Calculated properties

Compound	Symmetry	Case	Method	Remark	Result	experiment
RaGaO6I	P312	-	HSE06 hybrid DFT	-	theoretical band gap 4.23 eV	-
AlInSbBi	Pmm2, #25	-	r2SCAN meta-GGA	-	lowest optical phonon at the zone centre (negative if imaginary) 41.58 cm⁻¹	-
ordered LaTa0.5Nb0.5Se4	C2, #5	-	r2SCAN meta-GGA	-	theoretical band gap 0.39 eV	-
MoTiSiGe3	C2, #5	biaxially strained by -0.75% in the (010) plane	optB88-vdW	-	volume 15.7 Å³ per atom	-
MoGa	Cmcm	-	BEEF-vdW	-	energy of formation 0.07 eV per atom	-
Co4Zn	I4/m, #87	at a pressure of 16 GPa	LDA (VWN)	-	density of states within about 0.2 eV of the Fermi level 1.220 states/eV per atom; spin polarisation near the Fermi level -63.85 %; largest spin moment on one atom 1.415 μB	-
Zn2SnPbSb4	I-4, #82	-	HSE06 hybrid DFT	-	energy of formation -0.07 eV per atom	-
LaCuNiP2	I-4m2	-	DFT (PBEsol)	without LO-TO splitting	top optical phonon 315 cm⁻¹	-
GeSiC	P3m1, #156	-	MACE-MPA-0 (machine-learned potential)	without LO-TO splitting	top optical phonon 635 cm⁻¹	-
CoNi2Cu	P4/mmm	on the lattice of CoPt2Cu	optPBE-vdW	-	lowest optical phonon at the zone centre (negative if imaginary) 82.23 cm⁻¹	-
LaRuSn	P4/nmm, #129	-	rev-vdW-DF2	-	energy of formation -0.40 eV per atom	-
CoB	Cmcm, #63	-	PET-OMAD-S (machine-learned potential)	-	shear modulus (Hill average) 141.8 GPa; Young's modulus (Hill average) 368.8 GPa; Poisson's ratio (Hill average) 0.301; longitudinal speed of sound in a polycrystal 8.054 km/s; transverse speed of sound in a polycrystal 4.300 km/s; elastic Debye temperature 728.9 K	CoB (Pnma): Debye temperature 696 K (calorimetric, low-temperature specific heat)